We ran GGA-PBEsol on the point defect V_Ni (q = 0) (site 2 of 2) in rhombohedral Ni2MgAsO6 (R3) (40-atom simulation cell, with respect to the elemental phases) and found that its formation energy E_f is 1.82 eV. We ran rVV10 on the point defect V_P (q = 0) (site 1 of 2) in triclinic P2S7 (P-1) (36-atom supercell, P-rich conditions) and found that its formation energy E_f is 1.76 eV. When the point defect Zr_Sb (q = 0) in trigonal Zr6GeSb2 (P31m) (27-atom simulation cell, with respect to the elemental phases) is calculated with r2SCAN+SOC (remark: doubtful: it includes the strain energy of another functional's geometry), the formation energy E_f is 3.96 eV. When the point defect Sn_Te (q = 0) (next to 2 Hg, 1 Pb and 3 Sn) in triclinic HgSn3Pb2Te6 (P-1) (36-atom simulation cell, with respect to the elemental phases) is calculated with MS-PBEl (remark: doubtful: it includes the strain energy of another functional's geometry), the formation energy E_f is 0.68 eV.